Calculated properties

Ge₀.₈₆₇Cr₀.₁₃₃Te [R3m, no. 160], random solid solution by r²SCAN+rVV10 → volume 26.2 Å³ per atom
Sc₀.₈₇₅Mo₀.₁₂₅N [Fm3̄m, no. 225], random solid solution by DFT (r2SCAN) → volume 11.1 Å³ per atom